First-principles data

Crystal & Space group & System & Theory & Result & experiment \\
\hline
(0001)-oriented BiLiO$_{2}$ surface & P$\bar{3}$m1 & - & HSE06, with the vacuum from r2SCAN+rVV10 & HSE06 ionisation potential (IP) 6.74 eV; EA (HSE06) 4.59 eV & - \\
PbTi2O6 & P42/mnm & (110) surface & HSE06, with the vacuum from r2SCAN+rVV10 & HSE06 ionisation potential (IP) 8.30 eV; electron affinity χ of the lowest-energy surface calculated with HSE06 5.75 eV & - \\
(100)-oriented TaCu$_{3}$Te$_{2}$Se$_{2}$ surface & Cmm2 & - & HSE06, with the vacuum from r2SCAN+rVV10 & HSE06 ionisation potential (IP) 4.78 eV; electron affinity χ of the lowest-energy surface calculated with HSE06 3.01 eV & - \\
HgTe & P3221 & (10-10) surface & HSE06, with the vacuum from r2SCAN+rVV10 & HSE06 ionisation potential (IP) 5.14 eV; EA (HSE06) 4.09 eV & HgTe (F-43m): ionisation energy = 5.5 eV (photoelectric threshold), electron affinity = 5.5 eV \\
LaBi2O4I & P4/mmm & (100) surface & HSE06, with the vacuum from r2SCAN+rVV10 & HSE06 ionisation potential (IP) 5.59 eV; EA (HSE06) 3.50 eV & - \\
(11$\bar{2}$0)-oriented GaZnPS surface & R3m & - & HSE06, with the vacuum from r2SCAN+rVV10 & HSE06 ionisation potential (IP) 6.04 eV; EA (HSE06) 3.26 eV & - \\
(100)-oriented AlTlSiS$_{4}$ surface & P2 & - & HSE06, with the vacuum from r2SCAN & HSE06 ionisation potential (IP) 4.83 eV; EA (HSE06) 1.87 eV & - \\
(11$\bar{2}$6)-oriented ZrCu$_{2}$Br$_{6}$ surface & R$\bar{3}$ & - & HSE06, with the vacuum from r2SCAN+rVV10 & HSE06 ionisation potential (IP) 6.95 eV; EA (HSE06) 4.40 eV & - \\
(001)-oriented Al$_{3}$TlP$_{2}$S$_{2}$ surface & I$\bar{4}$m2 & - & HSE06, with the vacuum from r2SCAN+rVV10 & HSE06 ionisation potential (IP) 4.36 eV; electron affinity χ of the lowest-energy surface calculated with HSE06 1.85 eV & - \\